DFT results

OH-terminated amorphous SiO2 (4.1 OH nm⁻²), band of the Si-O stretch of OH bonded to Si (mixed with the motion of the slab's own bonds; the higher in wavenumber of 2 such; 2 modes per cell) at the reacting site before the step O-H* + O-Hf(C5H5)(NMe2)2* → (O)2Hf(C5H5)(NMe2)* + HNMe2 (earlier: HfCp(NMe2)3 binds at O-H and loses NMe2 as HNMe2), 1.5 nm² supercell by PBEsol (remark: not checked against measurements; one small patch, and a learned potential made the glass) → per-cell infrared absorption intensity for light polarized normal to the surface 270 km/mol
otherwise hydrogen-saturated 2×1 silicon (001) surface, band of the umbrella of SiH3 bonded to Ge (one mode per cell) at the reacting site after the step SiH3Cl(g) → SiH3* + Cl* (at the two atoms of one dimer (bare Ge and bare Ge)), 2.4 nm² supercell by PBEsol (remark: not checked against measurements; the product may have lower forms) → per-cell infrared absorption intensity for light polarized normal to the surface 110 km/mol